DFT results

r2SCAN with HSE06 band edges predicts that a P interstitial in yttrium aluminum garnet (YAG) (remark: a lower state may be missing) has a zero-phonon line for hole capture in charge state -1 of 4.17 eV, a reorganisation energy λ for hole capture by a centre of charge -1 of 1.29 eV, an average phonon energy for hole capture in charge state -1 of 60 meV, a lower bound to the Huang-Rhys S factor for hole capture at a centre in charge state -1 of 21.5, a classical barrier for nonradiative hole capture in charge state -1 of 1.61 eV and an emission linewidth at room temperature for hole capture by the -1 charge state of 0.72 eV. DD-RSH-CAM gives Cr substituting for Ti in anatase titanium dioxide (remark: a charge may not be stable; this method missed its lab check on levels) a no-phonon line energy for electron trapping by the defect in charge state 0 of 3.03 eV, a lattice relaxation energy for electron capture by the 0 charge state of 1.19 eV, an average phonon energy for electron capture in charge state 0 of 88 meV, a S (Huang–Rhys, lower bound) for e⁻ capture at q = 0 of 13.5, a classical barrier for electron capture by multiphonon emission at a center of charge 0 of 0.71 eV and a free-to-bound emission peak (radiative electron capture, initial q = 0) of 1.84 eV. DD-RSH-CAM gives interstitial C in BN in F-43m (remark: a lower state may be missing; this method missed its lab check on levels) a no-phonon line energy for electron trapping by the defect in charge state +1 of 3.60 eV, a lattice relaxation energy for electron capture by the +1 charge state of 0.63 eV, an average phonon energy for electron capture in charge state +1 of 148 meV, a S (Huang–Rhys, lower bound) for e⁻ capture at q = +1 of 4.2, a classical barrier for electron capture by multiphonon emission at a center of charge +1 of 3.51 eV and a free-to-bound emission peak (radiative electron capture, initial q = +1) of 2.97 eV. hybrid DFT (HSE06) gives La substituting for Si in zinc blende GeSi (remark: not converged with the cell's size; a charge may not be stable; not checked against measurements) a no-phonon line energy for electron trapping by the defect in charge state 0 of 0.56 eV, a lattice relaxation energy for electron capture by the 0 charge state of 0.25 eV, an average phonon energy for electron capture in charge state 0 of 19 meV, a S (Huang–Rhys, lower bound) for e⁻ capture at q = 0 of 13.3, a classical barrier for electron capture by multiphonon emission at a center of charge 0 of 0.09 eV and a free-to-bound emission peak (radiative electron capture, initial q = 0) of 0.31 eV. hybrid DFT (HSE06) predicts that Zn on B's site in Al7BN8 in Cm (an ordered alloy) (remark: not checked against measurements) has a no-phonon line energy for electron trapping by the defect in charge state 0 of 4.50 eV, a lattice relaxation energy for electron capture by the 0 charge state of 0.65 eV, an average phonon energy for electron capture in charge state 0 of 77 meV, a S (Huang–Rhys, lower bound) for e⁻ capture at q = 0 of 8.5, a classical barrier for electron capture by multiphonon emission at a center of charge 0 of 5.68 eV and a free-to-bound emission peak (radiative electron capture, initial q = 0) of 3.85 eV. r2SCAN+rVV10 with HSE06 band edges predicts that Hf substituting for W in 2H-tungsten diselenide has a zero-phonon line for hole capture in charge state -2 of 0.78 eV, a reorganisation energy λ for hole capture by a centre of charge -2 of 0.01 eV and an emission linewidth at room temperature for hole capture by the -2 charge state of 0.06 eV. DD-RSH-CAM gives Ni substituting for Be in wurtzite beryllium oxide in P6<sub>3</sub>mc, hexagonal (remark: this method missed its lab check on levels) a zero-phonon line for hole capture in charge state -1 of 8.23 eV, a reorganisation energy λ for hole capture by a centre of charge -1 of 1.11 eV, an average phonon energy for hole capture in charge state -1 of 112 meV, a lower bound to the Huang-Rhys S factor for hole capture at a centre in charge state -1 of 9.9, a classical barrier for nonradiative hole capture in charge state -1 of 11.44 eV and a PL band maximum ħω_max for radiative capture of a VBM hole in charge state -1 of 7.12 eV. hybrid DFT (HSE06) gives Sc substituting for C in 4H-silicon carbide (substitutional site 2b, coordination number 4 with Si ligands, mean bond length at the site 1.88 Å) (remark: a lower state may be missing; a charge may not be stable; not checked against measurements) a zero-phonon line for hole capture in charge state -1 of 2.94 eV, a reorganisation energy λ for hole capture by a centre of charge -1 of 0.50 eV, an average phonon energy for hole capture in charge state -1 of 46 meV, a lower bound to the Huang-Rhys S factor for hole capture at a centre in charge state -1 of 10.9, a classical barrier for nonradiative hole capture in charge state -1 of 2.98 eV and a PL band maximum ħω_max for radiative capture of a VBM hole in charge state -1 of 2.44 eV. hybrid DFT (HSE06) gives interstitial Ni in 2H-MoSe2 in P63/mmc (remark: a lower state may be missing; this method missed its lab check on levels) a no-phonon line energy for electron trapping by the defect in charge state +1 of 0.84 eV, a lattice relaxation energy for electron capture by the +1 charge state of 0.16 eV, an average phonon energy for electron capture in charge state +1 of 26 meV, a S (Huang–Rhys, lower bound) for e⁻ capture at q = +1 of 6.1, a classical barrier for electron capture by multiphonon emission at a center of charge +1 of 0.73 eV and a free-to-bound emission peak (radiative electron capture, initial q = +1) of 0.68 eV. DD-RSH-CAM predicts that interstitial Cu in α-quartz SiO2 in P3221 (remark: a lower state may be missing; this method missed its lab check on levels) has a no-phonon line energy for electron trapping by the defect in charge state +2 of 6.43 eV, a lattice relaxation energy for electron capture by the +2 charge state of 1.31 eV, an average phonon energy for electron capture in charge state +2 of 90 meV, a classical barrier for electron capture by multiphonon emission at a center of charge +2 of 5.00 eV, a free-to-bound emission peak (radiative electron capture, initial q = +2) of 5.12 eV and a luminescence band width at room temperature for capture of an electron by the defect with charge +2 of 0.83 eV. DD-RSH-CAM predicts that Ir on Zn's site in ZnInGaO4 in R3m has a no-phonon line energy for electron trapping by the defect in charge state +3 of 2.24 eV, a lattice relaxation energy for electron capture by the +3 charge state of 1.32 eV, an average phonon energy for electron capture in charge state +3 of 82 meV, a S (Huang–Rhys, lower bound) for e⁻ capture at q = +3 of 16.2, a classical barrier for electron capture by multiphonon emission at a center of charge +3 of 0.16 eV and a free-to-bound emission peak (radiative electron capture, initial q = +3) of 0.92 eV. r2SCAN with HSE06 band edges predicts that Pd substituting for Y in cubic yttrium oxide in Ia-3, cubic (substitutional site 8a, coordination number 6 with O ligands, mean bond length at the site 2.28 Å) has a no-phonon line energy for electron trapping by the defect in charge state 0 of 2.96 eV, a lattice relaxation energy for electron capture by the 0 charge state of 1.33 eV, an average phonon energy for electron capture in charge state 0 of 59 meV, a S (Huang–Rhys, lower bound) for e⁻ capture at q = 0 of 22.5, a classical barrier for electron capture by multiphonon emission at a center of charge 0 of 0.50 eV and a luminescence band width at room temperature for capture of an electron by the defect with charge 0 of 0.73 eV.